Task: estimate the DFT (r2SCAN) result for a neutral Ga vacancy (site 2 of 2) in MgRh$_{4}$ZnGa$_{2}$ (space group No. 123) (calculated in a cell of 32 atoms).
Answer: average outward displacement of the defect's nearest neighbors 0.033 Å and largest host-atom relaxation distance 0.059 Å

Task: estimate the DFT (r2SCAN) result for a neutral Y vacancy in SrYAgSe$_{3}$ (space group No. 11) (24-atom host supercell, chemical potentials taken from the elemental phases).
Answer: formation energy E$_{f}$ 8.3 eV

Q: What does DFT (r2SCAN) give for Zr5Ga2Sb (space group Fmmm)?
A: The DOS within ~0.4 eV of E$_{F}$ is 1.057 states/eV per atom.

Q: What does DFT (PBEsol) give for Zn substituting for Ga in AgGaSTe (space group Cc) (1 in 8)?
A: The substitution energy is 0.5 eV.

Task: estimate the DFT (PBEsol) result for a neutral Co vacancy in MnCo$_{2}$Si (space group No. 123) (32-atom host supercell, chemical potentials taken from the elemental phases).
Answer: formation energy E$_{f}$ 1.3 eV

Q: What does hybrid DFT (HSE06) give for a neutral As vacancy (site 2 of 4) in In$_{4}$GaAs$_{4}$Sb (space group No. 8) (calculated in a cell of 30 atoms)?
A: The theoretical energy of the lowest unoccupied state relative to the highest occupied state is 0.000 eV.

Task: estimate the DFT (LDA) result for a Co dopant on a Fe site in UFeAs$_{2}$ (space group No. 129) (25% Co doping) (remark: doubtful).
Answer: cell spin magnetic moment 1.016 μB and largest atomic spin magnetic moment 0.551 μB

Task: estimate the hybrid DFT (HSE06) result for a Fe dopant on a Co site in Zr$_{2}$CoNiSb$_{2}$ (space group No. 43) (1-in-4 replacement) (remark: doubtful: it includes the strain energy of another functional's geometry).
Answer: substitution energy 0.7 eV

Q: What does DFT (r2SCAN) give for Ta substituting for V in VAl4O7 (space group Cmcm) (1 in 4) (remark: doubtful)?
A: The cell spin magnetic moment is 6 μB.

Task: estimate the hybrid DFT (HSE06) result for a neutral N interstitial in CaZn4Al2 (space group I4/mmm) (28-atom cell, from the pure elements) (remark: doubtful: it includes the strain energy of another functional's geometry).
Answer: formation energy E$_{f}$ -0.2 eV

Q: What does DFT (PBEsol) give for Mo substituting for Al (site 3 of 3) in WAl5 (space group P6322) (1 in 30)?
A: The DOS within ~0.4 eV of E$_{F}$ is 0.292 states/eV per atom.

Q: What does hybrid DFT (HSE06) give for MoOBr$_{4}$ (space group No. 1)?
A: The theoretical band gap is 1.2 eV.